DFT results

According to r²SCAN, a Ga atom (bonded to 4 O; 3.57 Å from the defect) at an O vacancy (charge 0; the missing O was bonded to 3 Ga; nearest metals Ga at 1.5 Å, Ga at 1.6 Å, Ga at 2.6 Å, Ga at 3.5 Å and Zn at 3.5 Å) in amorphous InGaZnO_x (In/Ga/Zn molar ratio 1/4/1) (remark: not checked against measurements; a learned potential made the glass; with the core hole its sign may differ) has an initial-state Ga 1s binding-energy shift (relative to its element's mean in the defect-free film) of 0.07 eV and an initial-state Ga 1s binding-energy shift (relative to the same atom without the defect) of 0.51 eV. At the r²SCAN level, a Ga atom (bonded to 5 O; 3.82 Å from the defect) at an O vacancy (charge 0; the missing O was bonded to 3 Ga; nearest metals Ga at 1.5 Å, Ga at 1.7 Å, Ga at 1.9 Å, Ga at 3.6 Å and Ga at 3.6 Å) in amorphous indium-gallium oxide (1:5 In:Ga) (remark: not checked against measurements; a learned potential made the glass; with the core hole its sign may differ) shows an initial-state Ga 1s binding-energy shift (relative to its element's mean in the defect-free film) of -0.54 eV and an initial-state Ga 1s binding-energy shift (relative to the same atom without the defect) of -0.12 eV. According to r²SCAN, a Ga atom (bonded to 4 O; 3.96 Å from the defect) at an O vacancy (charge +2; the missing O was bonded to 4 Zn; nearest metals Zn at 2.2 Å, Zn at 2.5 Å, Zn at 2.6 Å, Ga at 3.3 Å and Ga at 3.6 Å) in amorphous InGaZnO_x (In/Ga/Zn molar ratio 1/1/2) (remark: not checked against measurements; a learned potential made the glass; without the cell's charged background, about 0.2 eV higher per unit of positive charge; with the core hole its sign may differ) has an initial-state Ga 1s binding-energy shift (relative to its element's mean in the defect-free film) of 0.06 eV and an initial-state Ga 1s binding-energy shift (relative to the same atom without the defect) of -0.04 eV. At the r²SCAN level, a Ga atom (with a share of the trapped electrons; neighbours O at 1.82, 1.96 and 2.01 Å; nearest metal In at 2.64 Å; 1.63 Å from the defect) at an O vacancy (charge 0; the missing O was bonded to 2 In and 1 Ga; nearest metals Ga at 1.6 Å, In at 1.7 Å, In at 2.7 Å, In at 2.9 Å and Ga at 3.4 Å) in amorphous indium-gallium oxide (1:2 In:Ga) (remark: not checked against measurements; a learned potential made the glass; with the core hole its sign may differ) shows an initial-state Ga 1s binding-energy shift (relative to its element's mean in the defect-free film) of 0.22 eV and an initial-state Ga 1s binding-energy shift (relative to the same atom without the defect) of 0.02 eV. According to r²SCAN, a Ga atom (bonded to 4 O; 2.88 Å from the defect) at an O vacancy holding one H (charge +1; as H on metal; the missing O was bonded to 1 Ga and 2 Zn; nearest metals Zn at 2.0 Å, Ga at 2.1 Å, Zn at 2.3 Å, Ga at 2.9 Å and Ga at 3.2 Å) in amorphous Ga-Zn oxide (Ga:Zn = 1:1) (remark: not checked against measurements; a learned potential made the glass; without the cell's charged background, about 0.2 eV higher per unit of positive charge; with the core hole its sign may differ) has an initial-state Ga 1s binding-energy shift (relative to its element's mean in the defect-free film) of 0.40 eV and an initial-state Ga 1s binding-energy shift (relative to the same atom without the defect) of 0.21 eV. At the r²SCAN level, a Ga atom (neighbours O at 1.95, 2.01, 2.01, 2.02 and 2.34 Å; H at 1.54 Å; nearest metal Ga at 2.94 Å; 1.54 Å from the defect) at an O vacancy holding one H (charge -1; as H on metal; the missing O was bonded to 3 Ga; nearest metals Ga at 1.7 Å, Ga at 1.7 Å, Ga at 2.0 Å, Ga at 3.3 Å and Ga at 3.3 Å) in non-crystalline Ga2O3 (remark: not checked against measurements; a learned potential made the glass; metals trap two of the electrons; without the cell's charged background, about 0.2 eV higher per unit of positive charge; with the core hole its sign may differ) shows an initial-state Ga 1s binding-energy shift (relative to its element's mean in the defect-free film) of -0.40 eV and an initial-state Ga 1s binding-energy shift (relative to the same atom without the defect) of -0.68 eV. According to r²SCAN, a Ga atom (bonded to 4 O; 3.84 Å from the defect) at interstitial H (charge -1; as H on metal; nearest metals Zn at 1.6 Å, In at 1.9 Å, Zn at 2.5 Å, Ga at 3.5 Å and Ga at 3.5 Å) in non-crystalline InGaZnO4 (remark: not checked against measurements; a learned potential made the glass; usually not the lowest form at this charge; without the cell's charged background, about 0.2 eV higher per unit of positive charge; with the core hole its sign may differ) has an initial-state Ga 1s binding-energy shift (relative to its element's mean in the defect-free film) of -0.05 eV and an initial-state Ga 1s binding-energy shift (relative to the same atom without the defect) of 0.00 eV. According to r²SCAN, a Ga atom (neighbours O at 1.87, 1.93, 1.98 and 2.10 Å; H at 1.54 Å; nearest metal Ga at 2.89 Å; 1.54 Å from the defect) at an O vacancy holding one H (charge -1; as H on metal; the missing O was bonded to 3 Ga; nearest metals Ga at 1.6 Å, Ga at 1.7 Å, Ga at 2.2 Å, Ga at 3.2 Å and Ga at 3.3 Å) in amorphous gallium-zinc oxide (5:1 Ga:Zn) (remark: not checked against measurements; a learned potential made the glass; metals trap two of the electrons; without the cell's charged background, about 0.2 eV higher per unit of positive charge; with the core hole its sign may differ) has an initial-state Ga 1s binding-energy shift (relative to its element's mean in the defect-free film) of 0.09 eV and an initial-state Ga 1s binding-energy shift (relative to the same atom without the defect) of -0.30 eV.